Computed values

amorphous hydrogenated silicon carbide (a-SiC:H) containing 42 at.% hydrogen (Si₄₀C₄₄H₆₀ model), reaction Si-H + H2S → Si-SH + H2 of one molecule with one Si-H bond, at one 1.51 Å bond picked as typical, with the attacked Si bonded to 1 H and 3 C, and the leaving H to 1 Si, in the product; r²SCAN+rVV10 (remark: the glass is a bond-switching model); separation between the Si under attack and the incoming molecule's S 2.20 Å